compound  space group  system  method  result
copper  Fm-3m  cleavage through a sheet of Ru on Cu sites in the (111) plane, 9.04 Ru per nm² or 1 per 2 primitive cells of the plane, neutral cell, cut between atomic planes 2.06 Å apart  r²SCAN  normal traction T_n at rigid opening δ = 0.25 Å 21.2 GPa; normal traction T_n at rigid opening δ = 0.45 Å 25.2 GPa; normal traction T_n at rigid opening δ = 0.65 Å 24.0 GPa; normal traction T_n at rigid opening δ = 0.9 Å 20.0 GPa; normal traction T_n at rigid opening δ = 1.4 Å 11.4 GPa; normal traction T_n at rigid opening δ = 2.2 Å 4.26 GPa
BeO  P63mc  cleavage on the (0001) plane, wurtzite structure, cut between atomic planes 1.65 Å apart, with Be outermost on one side and O on the other  r²SCAN  normal traction T_n at rigid opening δ = 0.15 Å 33.6 GPa; normal traction T_n at rigid opening δ = 0.3 Å 49.7 GPa; normal traction T_n at rigid opening δ = 0.45 Å 56.3 GPa; normal traction T_n at rigid opening δ = 0.6 Å 57.9 GPa; normal traction T_n at rigid opening δ = 0.8 Å 56.2 GPa; normal traction T_n at rigid opening δ = 1.05 Å 51.0 GPa
germanium  Fd-3m  cleavage through a sheet of P on Ge sites in the (111) plane, 1.79 P per nm² or 1 per 4 primitive cells of the plane, neutral cell, cut between atomic planes 2.46 Å apart  r²SCAN  normal traction T_n at rigid opening δ = 2.2 Å 1.92 GPa
ceria  Fm-3m  cleavage on the (311) plane, fluorite-type structure, cut between atomic planes 0.82 Å apart, with O outermost on both sides  r²SCAN  normal traction T_n at rigid opening δ = 1.05 Å 27.3 GPa; normal traction T_n at rigid opening δ = 1.4 Å 21.0 GPa; normal traction T_n at rigid opening δ = 1.9 Å 13.2 GPa; normal traction T_n at rigid opening δ = 2.6 Å 6.30 GPa; normal traction T_n at rigid opening δ = 3.6 Å 2.08 GPa
Au  Fm-3m  cleavage on the (110) plane, cut between atomic planes 1.46 Å apart  r²SCAN  normal traction T_n at rigid opening δ = 1.4 Å 8.98 GPa; normal traction T_n at rigid opening δ = 1.9 Å 5.40 GPa; normal traction T_n at rigid opening δ = 2.6 Å 2.36 GPa; normal traction T_n at rigid opening δ = 3.6 Å 0.56 GPa
titanium dioxide  I41/amd  cleavage on the (110) plane, anatase structure, cut between atomic planes 1.34 Å apart, with Ti and O outermost on both sides  r²SCAN  normal traction T_n at rigid opening δ = 0.15 Å 18.8 GPa; normal traction T_n at rigid opening δ = 0.3 Å 29.0 GPa; normal traction T_n at rigid opening δ = 0.45 Å 33.1 GPa; normal traction T_n at rigid opening δ = 0.53 Å 33.5 GPa; normal traction T_n at rigid opening δ = 0.6 Å 33.2 GPa; normal traction T_n at rigid opening δ = 0.8 Å 30.2 GPa
HfO2  P42/nmc  cleavage on the (100) plane, tetragonal structure, cut between atomic planes 1.79 Å apart, with Hf and O outermost on both sides  r²SCAN  normal traction T_n at rigid opening δ = 0.15 Å 22.8 GPa; normal traction T_n at rigid opening δ = 0.3 Å 33.3 GPa; normal traction T_n at rigid opening δ = 0.45 Å 36.4 GPa; normal traction T_n at rigid opening δ = 0.6 Å 35.5 GPa; normal traction T_n at rigid opening δ = 0.8 Å 31.3 GPa; normal traction T_n at rigid opening δ = 1.05 Å 24.7 GPa
titanium nitride  Fm-3m  cleavage through a sheet of C on N sites in the (100) plane, 2.79 C per nm² or 1 per 4 primitive cells of the plane, neutral cell, cut between atomic planes 2.12 Å apart, with Ti and N outermost on both sides  r²SCAN  normal traction T_n at rigid opening δ = 0.25 Å 30.1 GPa; normal traction T_n at rigid opening δ = 0.38 Å 32.6 GPa; normal traction T_n at rigid opening δ = 0.45 Å 32.2 GPa; normal traction T_n at rigid opening δ = 0.65 Å 28.1 GPa; normal traction T_n at rigid opening δ = 0.9 Å 20.3 GPa; normal traction T_n at rigid opening δ = 1.4 Å 8.78 GPa
sodium chloride  Fm-3m  cleavage on the (100) plane, cut between atomic planes 2.80 Å apart, with Na and Cl outermost on both sides  r²SCAN  normal traction T_n at rigid opening δ = 1.05 Å 1.98 GPa; normal traction T_n at rigid opening δ = 1.9 Å 0.64 GPa; normal traction T_n at rigid opening δ = 2.6 Å 0.19 GPa; normal traction T_n at rigid opening δ = 3.6 Å 0.03 GPa
silicon carbide  P63mc  cleavage on the (0001) plane, wurtzite structure, cut between atomic planes 1.90 Å apart, with Si outermost on one side and C on the other  r²SCAN  normal traction T_n at rigid opening δ = 1.05 Å 45.9 GPa; normal traction T_n at rigid opening δ = 1.4 Å 24.8 GPa; normal traction T_n at rigid opening δ = 1.9 Å 9.07 GPa; normal traction T_n at rigid opening δ = 2.6 Å 2.77 GPa; normal traction T_n at rigid opening δ = 3.6 Å 0.58 GPa
ruthenium  P63/mmc  cleavage on the (11-22) plane, cut between atomic planes 1.14 Å apart  r²SCAN  normal traction T_n at rigid opening δ = 0.15 Å 25.2 GPa; normal traction T_n at rigid opening δ = 0.3 Å 38.3 GPa; normal traction T_n at rigid opening δ = 0.45 Å 43.4 GPa; normal traction T_n at rigid opening δ = 0.54 Å 44.1 GPa; normal traction T_n at rigid opening δ = 0.6 Å 43.8 GPa; normal traction T_n at rigid opening δ = 0.8 Å 40.8 GPa